PET-OMAD-S (machine-learned potential) predicts that orthorhombic Hf$_4$Mo (#69) has a lowest zone-centre optic mode frequency (negative when imaginary) of -62.95 cm^-1.